DFT results

DFT-r2SCAN predicts that a Ga atom (bonded to 4 O; 3.86 Å from the defect) at interstitial H (charge -1; as H on metal; nearest metals Ga at 1.6 Å, Zn at 3.0 Å, In at 3.0 Å, Zn at 3.1 Å and Ga at 3.2 Å) in amorphous InGaZnO4 (cooled at 270 K/ps) (remark: such values missed their lab check; a learned potential made the glass; usually not the lowest form at this charge; includes a lasting rearrangement of the glass; the sign means little, as η is near 1) has a ⁷¹Ga NMR quadrupolar coupling parameter C_Q of -18.4 MHz and an EFG asymmetry parameter η of 0.97.
HSE06 on r2SCAN geometries predicts that a Ga atom (bonded to 5 O; to 4 O without the defect; 2.41 Å from the defect) at an O vacancy holding two H (charge +2; as one H on metal and a hydroxyl; the missing O was bonded to 1 In, 1 Ga and 2 Zn; nearest metals In at 1.8 Å, Zn at 2.0 Å, Zn at 2.2 Å, Ga at 2.4 Å and Zn at 3.6 Å) in amorphous In-Ga-Zn oxide (In:Ga:Zn = 2:1:1) (remark: such values missed their lab check; a learned potential made the glass) has a ⁷¹Ga NMR quadrupolar coupling parameter C_Q of 18.0 MHz.
DFT-r2SCAN gives a Ga atom (neighbours O at 1.81, 1.83 and 1.84 Å; H at 1.65 Å; nearest metal Zn at 2.91 Å; 1.65 Å from the defect) at an O vacancy holding one H (charge -1; as H on metal; the missing O was bonded to 1 In, 1 Ga and 2 Zn; nearest metals Zn at 2.0 Å, Ga at 2.0 Å, In at 2.1 Å, Zn at 2.3 Å and Zn at 3.4 Å) in amorphous In-Ga-Zn oxide (In:Ga:Zn = 1:1:2) (remark: such values missed their lab check; a learned potential made the glass; it may ionize in a larger cell; metals trap two of the electrons, and in HSE06 such forms are almost never as stable as charge +1; the sign means little, as η is near 1) a ⁷¹Ga NMR quadrupolar coupling parameter C_Q of -12.9 MHz and an EFG asymmetry parameter η of 0.97.
HSE06 on r2SCAN geometries gives a Ga atom (bonded to 5 O; to 4 O without the defect; 3.91 Å from the defect) at an O vacancy (charge 0; the missing O was bonded to 3 Ga; nearest metals Ga at 1.7 Å, Ga at 1.9 Å, Ga at 3.1 Å, Ga at 3.2 Å and Ga at 3.7 Å) in amorphous Ga2O3 (remark: such values missed their lab check; a learned potential made the glass; includes a lasting rearrangement of the glass) a ⁷¹Ga NMR quadrupolar coupling parameter C_Q of 13.3 MHz.